{"formula": "U2PN", "sg": "No. 12", "xc": "r2SCAN+rVV10", "E_form [eV per atom]": -1.30}
{"formula": "CaBe2P2", "sg": "No. 164", "xc": "DFT-PBE", "E_form [eV per atom]": -0.75}
{"formula": "YHf2NbO8", "sg": "No. 8", "xc": "DFT (r2SCAN)", "E_form [eV per atom]": -3.58}
{"formula": "BaSrPI", "sg": "R-3m", "xc": "DFT (r2SCAN)", "E_form [eV per atom]": -1.69}
{"formula": "CsSnI2Cl", "sg": "No. 123", "xc": "DFT (r2SCAN)", "E_form [eV per atom]": -1.24}
{"formula": "Cs5Y3Cr2S10", "sg": "No. 164", "xc": "r2SCAN+rVV10", "E_form [eV per atom]": -1.76}
{"formula": "LaZrF7", "sg": "No. 4", "xc": "r2SCAN+rVV10", "E_form [eV per atom]": -4.23}
{"formula": "Cu3Au-type ScIr3", "xc": "DFT (r2SCAN)", "E_form [eV per atom]": -0.66}
{"formula": "UNpMnB6", "sg": "No. 55", "xc": "DFT (r2SCAN)", "E_form [eV per atom]": -0.54}
{"formula": "Pt5Al2Si", "sg": "Pbam", "xc": "DFT-PBE", "E_form [eV per atom]": -0.78}
{"formula": "Ba5PHF8", "sg": "No. 99", "xc": "r2SCAN+rVV10", "E_form [eV per atom]": -3.55}
{"formula": "C3H3S2I", "sg": "No. 63", "xc": "r2SCAN+D4", "E_form [eV per atom]": 0.07}